{"formula": "bare Ru(0001) surface", "case": "reaction RuO4 → RuO3* + O* at a full inhibitor layer of methanethiol (bound by MeSH → CH3S* + ½ H2; 6.3 per nm²), less one molecule per cell,, supercell area 1.57 nm², p_gas = 10 Pa", "xc": "transition-state theory on rev-vdW-DF2//r²SCAN+rVV10", "remark": "not checked against measurements; from a constrained structure, not a true saddle; its electronic state is in doubt; the inhibitors move aside, over an unknown barrier; with estimated vibrations", "base-10 logarithm of the per-site net rate in s⁻¹ at 150 °C, assuming no competing reactions": 4.3, "base-10 logarithm of the per-site net rate in s⁻¹ at 250 °C, assuming no competing reactions": 4.3, "base-10 logarithm of the per-site net rate in s⁻¹ at 350 °C, assuming no competing reactions": 4.2}
{"formula": "a-Si3N4 with 4.3 NH2/nm² and 4.3 NH/nm²", "case": "reaction NH2* + BuCCH → C6H9* + NH3 (BuCCH = 1-hexyne), supercell area 1.16 nm², p_gas = 10 Pa", "xc": "transition-state theory on HSE06-D3(BJ)//r²SCAN+rVV10", "remark": "r2SCAN+rVV10 missed its lab check on sticking probabilities; its edge-sharing tetrahedra may be unusually reactive; one patch of a glass that a learned potential made; the slab has a lower form; with estimated vibrations", "base-10 logarithm of the per-site net rate in s⁻¹ at 150 °C, assuming no competing reactions": -14.5, "base-10 logarithm of the per-site net rate in s⁻¹ at 250 °C, assuming no competing reactions": -12.0, "base-10 logarithm of the per-site net rate in s⁻¹ at 350 °C, assuming no competing reactions": -10.2, "base-10 logarithm of the per-site net rate in s⁻¹ at 450 °C, assuming no competing reactions": -8.9}